polar orthorhombic (Pca21) ZrO2 with Er on 6.25% of the cation sites and compensating vacancies on 1.56% of the O sites, epitaxially strained to the (001) plane of the polar phase at -2% biaxial strain, in its own lowest-energy orientation, single Zr30Er2O63 SQS by r²SCAN+rVV10 (remark: not checked against measurements) → ΔE vs. polar Pca21 film -24.6 meV per formula unit
antipolar orthorhombic Pbca ZrO2 with 1.56% uncompensated O vacancies on the O sites, Zr32O63 supercell in its lowest-energy orientation, clamped to the +2% biaxially strained (001) plane of the polar phase by DFT-r2SCAN (remark: not checked against measurements) → ΔE vs. polar Pca21 film -12.8 meV per formula unit
Y-doped Pbcn HfO2 (6.25 cat.% Y) with compensating O vacancies on 1.56% of O sites, epitaxially strained to the (001) plane of the polar phase at -3% biaxial strain, in its own lowest-energy orientation, single Hf30Y2O63 SQS by DFT-PBEsol (remark: not checked against measurements) → ΔE vs. polar Pca21 film 24.8 meV per formula unit
Lu-substituted m-phase Hf0.5Zr0.5O2 (P21/c) with a Lu cation fraction of 6.25% and a compensating O-vacancy fraction of 1.56%, epitaxially strained to the (111) plane of the polar phase at 0% biaxial strain, in its own lowest-energy orientation, single Hf15Zr15Lu2O63 SQS by HSE06 on r²SCAN+rVV10 geometries (remark: not checked against measurements; the monoclinic phase is strongly distorted) → ΔE vs. polar Pca21 film 11.4 meV per formula unit
HfO2 in the antipolar Pbca structure with a cation-site Ce doping level of 12.5%, epitaxially strained to the (111) plane of the polar phase at +2% biaxial strain, in its own lowest-energy orientation, single Hf28Ce4O64 SQS by DFT (LDA) (remark: not checked against measurements) → ΔE vs. polar Pca21 film 0.7 meV per formula unit